First-principles data

* Sr2Cu3Al6 (P-62m), (10-10) surface, 6.7 Å film: r²SCAN (remark: doubtful) N(E) within ~0.2 eV of EF 0.356 states/eV per atom